Within scalar-relativistic r2SCAN, the Ne + Zr system (two neutral atoms in free space) (lowest-energy electronic state found) is found to have a highest occupied one-electron energy level at an internuclear separation of 0.5 Å of -4.51 eV, a highest occupied one-electron energy level at an internuclear separation of 0.6 Å of -2.40 eV, a highest occupied one-electron energy level at an internuclear separation of 0.7 Å of -3.32 eV, a highest occupied one-electron energy level at an internuclear separation of 0.8 Å of -2.87 eV, a highest occupied one-electron energy level at an internuclear separation of 0.9 Å of -3.72 eV and a highest occupied one-electron energy level at an internuclear separation of 1 Å of -3.66 eV.